{"compound": "ordered AlSe₀.₅S₀.₅", "space_group": "Pmn2₁, No. 31", "system": "(100) face, film thickness 5.6 Å", "method": "r²SCAN", "ionisation energy [eV]": 5.18}
{"compound": "MoFe₃", "space_group": "P6₃/mmc, No. 194", "system": "(0001) face, film thickness 6.1 Å", "method": "PBEsol", "calculated electronic band gap [eV]": 0.00}
{"compound": "zincblende Si₀.₅Ge₀.₅", "space_group": "F-43m, No. 216", "method": "GFN1-xTB (tight binding)", "Hill shear modulus [GPa]": 39.00, "Young's modulus (Voigt–Reuss–Hill average) [GPa]": 99.96, "elastic stiffness coefficient c11 [GPa]": 114.2, "elastic stiffness coefficient c12 [GPa]": 57.36, "elastic stiffness coefficient c44 [GPa]": 48.20, "ν_VRH": 0.282}
{"compound": "ScCd₃", "system": "thin film exposing the (0001) face, with a thickness of about 10 Å", "method": "HSEsol", "calculated electronic band gap [eV]": 0.00}